ZrNb₂CN₂ [I4/mmm, No. 139] by r²SCAN => density of states within about 0.2 eV of the Fermi energy 0.382 states/eV per atom, isotropically averaged Drude plasma energy 7.113 eV, free-carrier plasma energy in the ab plane 8.257 eV, intraband plasma energy for polarisation parallel to the c axis 3.929 eV, direction-averaged ρλ 7.815 10⁻¹⁶ Ω m², product of resistivity and electron mean free path in the ab plane 5.942 10⁻¹⁶ Ω m²
V₂Al [Cmcm, No. 63], biaxially strained by +3% in the (010) plane, cell otherwise fixed by HISS => density of states within about 0.2 eV of the Fermi energy 0.532 states/eV per atom, strain-induced change in total energy 28.64 meV/atom, direction-averaged in-plane stress σ_ip (positive for tension) 10.38 GPa
KAg₂ [Imma, No. 74] by r²SCAN => density of states within about 0.2 eV of the Fermi energy 0.314 states/eV per atom
La₃Sn [Pm3̄m, No. 221] by LDA => density of states within about 0.2 eV of the Fermi energy 1.151 states/eV per atom
TiNi2 [Fd-3m] by r²SCAN+rVV10 => density of states within about 0.2 eV of the Fermi energy 1.151 states/eV per atom
CaZnSi [P4/nmm, No. 129] by HSE06 => density of states within about 0.2 eV of the Fermi energy 0.178 states/eV per atom
FeMn3B2 [Fmm2], -1% biaxial strain in the (001) plane by HSE12s => density of states within about 0.2 eV of the Fermi energy 0.246 states/eV per atom, strain-induced change in total energy 4.066 meV/atom, direction-averaged in-plane stress σ_ip (positive for tension) -7.922 GPa
Cu7Ga [Fm-3m], on the lattice of Cu7Si by r²SCAN+SOC (remark: doubtful: the k-mesh, or the interpolation on it, may be too coarse) => density of states within about 0.2 eV of the Fermi energy 0.237 states/eV per atom